compound; symmetry; functional; result
SrAg₂GaF₈; P2/m, No. 10; r²SCAN; "average QTAIM charge of Ag 1.06 e; average QTAIM charge of Sr 1.74 e; average QTAIM charge of Ga 2.19 e; average QTAIM charge of F -0.76 e"
USCl₃; Imma, No. 74; r2SCAN+rVV10; "average QTAIM charge of U 2.36 e; average QTAIM charge of S -0.75 e; average QTAIM charge of Cl -0.54 e"
Zn₂HfF₈; C2/m, No. 12; r²SCAN; "average QTAIM charge of Zn 1.55 e; average QTAIM charge of Hf 2.93 e; average QTAIM charge of F -0.75 e"
NaBa₃PaO₆; R3̄c, No. 167; r²SCAN; "average QTAIM charge of Na 0.86 e; average QTAIM charge of Ba 1.55 e; average QTAIM charge of Pa 2.80 e; average QTAIM charge of O -1.38 e"